anatase titanium dioxide [I41/amd] | DFT (r2SCAN) | volumetric mass density: 3.88 g/cm^3 | atomisation energy per atom: 6.78 eV/atom; vs observed: density 3.894 g/cm³ (anatase, 298 K, X-ray density from lattice parameters), cohesive energy 6.5625 eV per atom (anatase, 0 K)
AgPbI3 [R-3] | r2SCAN+rVV10 | bulk modulus B: 28 GPa